First-principles data

According to HISS, tetragonal LaRh2Si2N in I4/mmm, #139 ((100) in-plane biaxial strain of +4.5%, no out-of-plane cell relaxation) has a computed band gap of 0.00 eV.
At the SevenNet-0+D3(BJ) (machine-learned potential) level, monoclinic BiSbSTeSe in Cm, #8 shows a shear modulus (VRH average) of 12.92 GPa, an E_Hill of 34.75 GPa, a highest Γ-point phonon frequency of the simulation cell of 218.8 cm⁻¹, an enthalpy of mixing ΔH_mix from the Cm end members BiSbSTe2 and BiSbSSe2 of -7.230 meV/atom and a ν (Hill average) of 0.344.